DFT results

interstitial H in amorphous In-Si oxide (In:Si = 5:1), 155-atom sample no. 5, Fermi level at the conduction band minimum, against ½H2 by HISS (remark: a learned potential made the glass; not checked against measurements) -> formation energy of the most favorable site in the +1 charge state -0.80 eV, formation energy of the charge -1 defect at its most stable site, with only hydrides counted in the -1 state 0.94 eV, minimum formation energy across sites in the -1 charge state (O–H configuration with two electrons trapped nearby) -0.32 eV
interstitial H in amorphous In-Hf oxide (In:Hf = 5:1), 155-atom sample no. 3, Fermi level at the conduction band minimum, against ½H2 by HISS (remark: a learned potential made the glass; not checked against measurements) -> formation energy of the most favorable site in the +1 charge state -0.69 eV, formation energy of the charge -1 defect at its most stable site, with only hydrides counted in the -1 state 0.24 eV
H_i in a-In-Hf-Zn-O (In:Hf:Zn = 3:1:2), 145-atom sample no. 4, Fermi level at the conduction band minimum, against ½H2 by DD-PBE0 (remark: a learned potential made the glass; not checked against measurements) -> formation energy of the most favorable site in the +1 charge state -0.47 eV, formation energy of the charge -1 defect at its most stable site, with only hydrides counted in the -1 state -0.09 eV
H_i in a-In-Sn-O (In:Sn = 5:1), mean over samples, Fermi level at the conduction band minimum, against ½H2 by HSE06 hybrid DFT (remark: a learned potential made the glass; not checked against measurements) -> formation energy of the most favorable site in the +1 charge state -1.79 eV, formation energy of the charge -1 defect at its most stable site, with only hydrides counted in the -1 state 1.15 eV